AgCl6RbSi (P312, #149) by PBEsol -> calculated electronic band gap 2.56 eV
Ag2AuNi3Pd3Sn6 (R3, #146), (10-10) biaxial strain, ε = -1% by HSE06 -> calculated electronic band gap 0.00 eV
Al5Mn2Sc (I4/mmm, #139), (001) biaxial strain, ε = +0.8% by TM -> calculated electronic band gap 0.00 eV
Cr3Mn (Cmcm, #63) by r²SCAN -> calculated electronic band gap 0.00 eV